We ran r²SCAN ΔSCF on HSE06 geometries on a Si atom (bonded to 4 Si at 2.33 to 2.35 Å; 3.1 Å from the defect's centre; 6.5 Å into the Si from the interface) at interstitial H (charge +1; 7.3 Å into the Si from the interface) in a stack of (001)Si/SiO2 structure (model no. 2) (remark: atoms' shifts narrowly missed their lab check; one small model of the interface; the frozen core made Si's shifts 12% too large in test molecules) and found that its Si 2p BE shift (zero at the mean line inside defect-free Si) is 0.36 eV.